First-principles data

Task: estimate the r2SCAN on PBEsol geometries result for substitutional Mo on the Cu site at the 1/2⟨110⟩ edge dislocation in cubic copper (space group Fm3̄m, cubic) (Burgers vector 1/2⟨110⟩, line along ⟨112⟩, glide plane (111), one defect per 8.7 Å of line) (remark: this method missed its lab check).
Answer: segregation energy to the dislocation, sign chosen so that positive means attraction 0.18 eV

Task: estimate the RPBE//rev-vdW-DF2 result for cyclo[C(CCH₃)CHCHCHCH](ads) → cyclo[C(CCH₃)CCHCHCH](ads) + H(ads) over Si-terminated CoSi₂ (111) (remark: not checked against measurements).
Answer: ΔE_rxn (species adsorbed separately) -0.08 eV

Task: estimate the TASK result for hexagonal CaPd₅ (space group P6/mmm, hexagonal) (remark: not checked against measurements).
Answer: G/A (ballistic) across (0001) 0.885 ×10¹⁵ S/m², G/A (ballistic) across (101̄0) 0.595 ×10¹⁵ S/m², G/A (ballistic) across (112̄0) 0.610 ×10¹⁵ S/m², G/A (ballistic) across (101̄1) 0.848 ×10¹⁵ S/m² and orientation-averaged ballistic conductance per unit area 0.763 ×10¹⁵ S/m²

Q: What does scalar-relativistic LDA give for an isolated neutral Rb–In atom pair (lowest electronic state found, relative to the separate atoms) (remark: not checked against measurements)?
A: The V(r = 1.3 Å) is 64.48 eV, the V(r = 1.4 Å) is 44.54 eV, the V(r = 1.5 Å) is 30.97 eV, the V(r = 1.6 Å) is 21.64 eV, the V(r = 1.8 Å) is 10.69 eV and the V(r = 2 Å) is 5.272 eV.

Q: What does PBEsol on r2SCAN+rVV10 geometries give for a (001) SrTiO₃/CaTiO₃ perovskite SL (1 and 1 cation planes in turn, stress-free, space group Pmc21, pseudocubic axes a ≤ b) (remark: this method missed its lab check)?
A: The a-axis high-frequency permittivity ε_∞ is 6.12, the optical dielectric constant along the b axis is 6.12 and the cc component of the high-frequency dielectric tensor ε_∞ is 6.22.

Q: What does a collision-limit estimate on ωB97M-V//PBE0-D3(BJ) give for the gas-phase reaction Sb(nPr)Cl2 → SbCl2 + nPr (remark: not checked against measurements)?
A: The maximum possible log10 k∞ at 200 °C, k∞ in s⁻¹ is -6.3, the maximum possible log10 k∞ at 300 °C, k∞ in s⁻¹ is -1.8 and the maximum possible log10 k∞ at 400 °C, k∞ in s⁻¹ is 1.4.

Task: estimate the rev-vdW-DF2 result for the elementary step AlH₂I* → AlHI* + H* at the Al/Co-terminated (110) surface of CoAl.
Answer: Al-H bond length in the transition state (breaking bond) 2.15 Å, rigid-slab imaginary frequency at the first-order saddle point, given as a positive number 221 cm⁻¹, net adsorbate charge at the transition state from Bader analysis 0.35 e and ZPE correction to the forward barrier -0.02 eV

Task: estimate the DFT (r2SCAN) result for an O atom (bonded to 2 In and 1 Ga; to 2 In, 1 Ga and 1 Zn without the defect; 3.52 Å from the defect) at interstitial H (charge +1; as a hydroxyl; nearest metals Zn at 2.3 Å, In at 2.6 Å, Ga at 2.7 Å, In at 2.7 Å and In at 2.9 Å) in amorphous In-Ga-Zn oxide (In:Ga:Zn = 4:1:1) (remark: such values missed their lab check; a learned potential made the glass; includes a lasting rearrangement of the glass).
Answer: ¹⁷O QCC (C_Q) 4.33 MHz and quadrupolar asymmetry 0.26

Task: estimate the r2SCAN+rVV10 result for ZrO₂ (polar orthorhombic Pca2₁) doped with Ba on 3.12% of the cation sublattice and charge-balanced by vacancies on 1.56% of O sites ((111) film at +2% biaxial strain, one quasi-random Zr31BaO63 cell, lowest unconstrained path found for polarization reversal in 32 formula units).
Answer: saddle-point volume per cation site 34.79 Å³ and computed E_gap (at the transition state) 4.2 eV

Q: What does PBE0-D3(BJ)//ωB97X-D3(BJ) give for gaseous Zr(NEtMe)⁺ (triplet, rearranged, cation of: (ethylmethylamido)zirconium) (remark: the singlet is spin-contaminated, so the true gap is probably about twice this)?
A: The electronic energy difference (singlet minus triplet) is 0.23 eV.

Q: What does LAK on r2SCAN geometries give for an O atom (bonded to 2 Ga and 1 Zn; 2.82 Å from the defect) at an O vacancy holding one H (charge +1; as H on metal; the missing O was bonded to 2 Ga and 1 Zn; nearest metals Ga at 1.9 Å, Zn at 2.4 Å, Ga at 2.9 Å, Ga at 3.0 Å and In at 3.5 Å) in amorphous InGaZnO4 (remark: such values missed their lab check; a learned potential made the glass)?
A: The ¹⁷O QCC (C_Q) is 5.45 MHz.

Task: estimate the r2SCAN molecular dynamics result for the recoil ejection of Si from the surface of pristine (100)-oriented Si₀.₅Ge₀.₅ surface with p(2×2)-ordered asymmetric dimers (kick 25° from the outward normal at a random open azimuth to the Si atom, which has 3 Si-Ge bonds to the surface and lies 0.88 Å below the highest atom, 1.22 nm² cell at 0 K, one trajectory after a recoil of 6.818 eV).
Answer: normal kinetic energy of the Si atom at 9.34 fs 5.01 eV, normal kinetic energy of the Si atom at 18.02 fs 4.30 eV, normal kinetic energy of the Si atom at 27.41 fs 3.64 eV, normal kinetic energy of the Si atom at 37.96 fs 2.56 eV, normal kinetic energy of the Si atom at 50.81 fs 1.56 eV and normal kinetic energy of the Si atom at 69.84 fs 0.87 eV

Q: What does DFT (LDA) give for HfO₂ (polar orthorhombic Pca2₁) doped with Eu on 12.5% of the cation sublattice and charge-balanced by vacancies on 3.12% of O sites (stress-free, one quasi-random Hf28Eu4O62 cell, single domain, axis 1 the long one and 3 along the polarization as counted from fluorite) (remark: not checked against measurements)?
A: The stiffness coefficient C44 is 76 GPa, the stiffness coefficient C55 is 65 GPa and the stiffness coefficient C66 is 104 GPa.

Task: estimate the PBEsol ΔSCF on r2SCAN+rVV10 geometries result for a C atom (bonded to 2 C and O) of intact adsorbed hexafluoroacetylacetone (enol) on (111)-oriented TiN with O on every N site of the next growth layer and H attached to one of every three such O atoms (coverage 1.08 per nm²) (remark: its lab check passed, but had no case like this; an idealized termination; a bond of the surface opens).
Answer: Fermi-referenced C 1s XPS binding energy calibrated to a single measured peak 286.08 eV

Q: What does detailed balance with unit sticking on optB88-vdW//rev-vdW-DF2 give for TaF₅ adsorbed on the Al-terminated Al₃Ta(110) surface (remark: the same calculation in rev-vdW-DF2 missed its lab check on binding energies)?
A: The log10 of the rate constant for desorption in s⁻¹ at 200 °C is -6.1, the log10 of the rate constant for desorption in s⁻¹ at 300 °C is -1.9 and the log10 of the rate constant for desorption in s⁻¹ at 400 °C is 1.0.

Q: What does HISS give for the hydrogen interstitial neighboring a hafnium atom occupying a silicon lattice site in alpha-quartz silicon(IV) oxide (net spin 0 μB at charge +1 and 1 μB at charge 0) (remark: one charge is never the lowest (negative U); such barriers missed their lab check, and real ones can be far lower)?
A: The Marcus barrier for electron capture in charge state +1 is 0.06 eV.